Simulation summary

| compound | space group | functional | result |
|---|---|---|---|
| NbTi8AlCa10Si10O50 | P-1, triclinic | r²SCAN | hole mass (at 16° from a) 2.1 m_e; hole mass (at 16° from the normal to the ac plane) 3.8 m_e |
| C23H30O9 | P1, triclinic | r2SCAN+rVV10 | hole mass (at 19° from [1−1−1]) 14 m_e; hole mass (at 20° from the normal to the ac plane) 36 m_e |
| Gd3(SeO3)4F | P63mc | r²SCAN | hole mass (in the ab plane) 2.7 m_e; hole mass (along c) 4.1 m_e |
| Hf15SiO32 | P1 | r²SCAN | hole mass (at 25° from [1−10]) 3.4 m_e; hole mass (at 18° from [01−1]) 4.5 m_e; hole mass (at 8° from [111]) 7.5 m_e |
| HgZrSe2 (mercury zirconium selenide) | R-3m, rhombohedral | r2SCAN+rVV10 | hole mass (in the ab plane) 0.80 m_e; hole mass (along c) 0.15 m_e |
| Rb2KUTe4 | P2/m | r2SCAN+rVV10 | hole mass (along b) 1.2 m_e; hole mass (at 5° from the normal to the ab plane) 1.2 m_e; hole mass (at 5° from a) 1.8 m_e |
| BiPd2F11 (bismuth palladium fluoride) | I4/mcm, tetragonal | r²SCAN | hole mass (in the ab plane) 2.5 m_e; hole mass (along c) 17 m_e |
| ZnSn2Se4 (zinc tin selenide) | C2, monoclinic | r2SCAN+rVV10 | hole mass (at 6° from the normal to the ab plane) 0.21 m_e; hole mass (along b) 0.28 m_e; hole mass (at 6° from a) 0.80 m_e |